Simulation summary

* NaInSn2 (P212121): r²SCAN calculated Kane energy at the minimum direct band gap 2.18 eV
* zirconium germanide Zr5Ge4 (P41212), (100) face: r²SCAN surface energy per unit area 1.8 J/m²
* sodium indium tungsten oxide NaInW2O8 (P2/c): HSE06 (remark: without LO-TO splitting) highest phonon wavenumber at q = 0 (without LO–TO splitting) 1019 cm⁻¹
* Na2CoGeO4 (Pmn21): r²SCAN+U maximum local moment m_max 2.49 Bohr magnetons, magnetisation μ_0M 0.00 T, energy advantage of parallel spin alignment over the best alternative arrangement -1 meV per magnetic atom; vs experimental value: Na2CoGeO4 (phase not stated): ordered moment = 3 μB (for Co, 1.2 K)
* Tm3Ru2Ge3 (Cmcm): r²SCAN average volume per atom 19 Å³/atom
* potassium zinc oxide K2ZnO2 (Ibam), (010) face: r²SCAN surface energy per unit area 0.4 J/m²
* Sc-Pd compound Sc2Pd (Fd-3m): r²SCAN, with independent particles film extinction coefficient at 365 nm 2.35, film RI at 365 nm 2.41
* CaGdAlO4 (I4mm): HSE06 calculated direct band gap 4.98 eV, calculated band gap with SOC 4.98 eV; vs experimental value: CaGdAlO4 (I4/mmm): band gap = 4.5 eV (single crystal)